Simulation summary

Mg2LaYSc2Pt4 (space group C222) | vdW-DF2 | near-Fermi-level density of states (DOS, window half-width ≈ 0.4 eV) 0.788 states/eV per atom | alloy formation enthalpy from the I4̄m2 parent compounds MgLaScPt₂ and MgYScPt₂ 1.706 meV/atom
Sn₂ZnCoO₆ (space group No. 146) | PBEsol | ΔH_f -1.39 eV per atom
AlCo₃Sc₂ (space group No. 166) | TPSS (remark: doubtful: it includes the strain energy of another functional's geometry) | ΔH_f -0.39 eV per atom
RhBa₄AsBr₂ (space group No. 10) | PBEsol | average electron effective mass 0.44 m_e